Computed values

Formula	Symmetry	System	Method	Remark	Result
HfTiO4	P-42_1m, No. 113	(001) in-plane biaxial strain of +1.6%, no out-of-plane cell relaxation	PBEsol	-	average nearest-neighbor distance ⟨d_NN⟩ 1.976 Å; minimum first-shell distance around Ti 1.935 Å; maximum first-shell bond length around titanium 2.051 Å
Hf2PtSe6	R-3	-	HSE06+D3	-	average volume per atom 24.6 Å^3/atom
V5ReRu4	P4/mmm, No. 123	-	r²SCAN+rVV10	-	formation energy -0.32 eV/atom
W3Se5Te	Cm, No. 8	-	rev-vdW-DF2	doubtful	electron effective mass 0.50 m₀